crystal	space group	theory	result
BeGaAsTe	P3m1	DFT-r2SCAN	electronic permittivity 8.92
Bi2MnTiO6	P1	r2SCAN+U	volume 14.6 Å³/atom
Cs4PbSi3 (cesium lead silicide)	P-43n	DFT-HSE06	net moment 0.00 μB/atom
BeAl31As32 (beryllium aluminum arsenide)	P-43m	DFT-r2SCAN	energy of formation -0.60 eV/atom
normal spinel Mg2SnO4	Fd-3m	G0W0 with spin-orbit coupling	calculated band gap 4.76 eV
Zr7B2N6	P-3m1	DFT-r2SCAN	volume 11.7 Å³/atom
WMoO6 (tungsten molybdenum oxide)	R3	a switching path (energies and Berry phases in r2SCAN+U)	ideal switching field 11.2 MV/cm
CsTl3Sn4S6 (cesium thallium tin sulfide)	P21	DFT-r2SCAN	calculated least direct gap 1.43 eV